Crystal & Symmetry & Method & ħω_ph at 50% of cumulative ρ(77 K) [meV] \\
\hline
NdAg2Si2 & I4/mmm & DFT-r2SCAN & 13 \\
orthorhombic Y-Pd compound Y₃Pd₅ & Cmcm & DFT-r2SCAN & 8.6 \\
cubic cobalt nickel silicide CoNi₃Si₈ & Pm-3m & DFT-r2SCAN & 16 \\
orthorhombic calcium palladium silicide CaPd₅Si₂ & Immm & DFT-r2SCAN & 10 \\
cubic Sr-Ir compound Sr₂Ir & Fm-3m & DFT-r2SCAN & 6.9 \\
hexagonal nickel zirconium antimonide Ni₂ZrSb & P6₃/mmc & PBEsol + SOC & 13 \\
trigonal zirconium nitride Zr₆N & P-31m & DFT-r2SCAN & 15 \\
L12 ScPt3 & Pm-3m & DFT-r2SCAN & 13 \\
orthorhombic neodymium nickel silicide NdNiSi₂ & Cmcm & DFT-r2SCAN & 15 \\
rocksalt ScSb & Fm-3m & DFT-r2SCAN & 13 \\
NiAs-type NiSb & - & DFT-r2SCAN & 12 \\
Ni2P & P-62m & DFT-r2SCAN & 11 \\
tetragonal lithium rhodium silicide LiRh₂Si₂ & P4/mbm & DFT-r2SCAN & 7.6 \\
cubic barium platinum germanide BaPtGe & P2₁3 & DFT-r2SCAN & 9.7 \\
tetragonal Hf-Mn-Zn compound Hf₅MnZn₄ & P4/mmm & PBEsol + SOC & 12 \\
rhombohedral vanadium carbide V₃C₂ & R-3c & DFT-r2SCAN & 22 \\
tetragonal strontium ruthenium arsenide SrRu₂As₂ & I4/mmm & DFT-r2SCAN & 8.9 \\
orthorhombic Sc₃As₂Se & Immm & DFT-r2SCAN & 23 \\
tetragonal titanium silicide Ti₃Si₂ & P4/mbm & DFT-r2SCAN & 22 \\
SrSnP & P4/nmm & DFT-r2SCAN & 7.8 \\
tetragonal Zr-Ti-Ga compound ZrTi₂Ga₄ & I4/mmm & DFT-r2SCAN & 12 \\
tetragonal hafnium zirconium carbide HfZr₄C₅ & I4/mmm & PBEsol + SOC & 19 \\
tetragonal Ta-Rh compound Ta₈Rh & I4/mmm & PBEsol + SOC & 14 \\
cubic Sc-Ni-In compound ScNi₂In & Fm-3m & DFT-r2SCAN & 12 \\